Computed values

Formula	Symmetry	Functional	Average linear CTE at 300 K (r2SCAN) [10⁻⁶/K]	Linear thermal expansivity α averaged from 300 K to 1000 K using the r2SCAN meta-GGA [10⁻⁶/K]	r2SCAN Grüneisen parameter γ at 300 K	r2SCAN thermal pressure coefficient at 300 K [MPa/K]	experiment
B₂O₃-II	-	r2SCAN, quasi-harmonic to first order	3.7	6.4	0.76	1.88	B2O3 (amorphous): linear thermal expansion coefficient 15.5 10⁻⁶/K (298 K), Grüneisen parameter 0.35 (293 K)
NiCoTaTi	F4̄3m	r2SCAN, quasi-harmonic to first order	5.5	5.7	1.08	3.10	-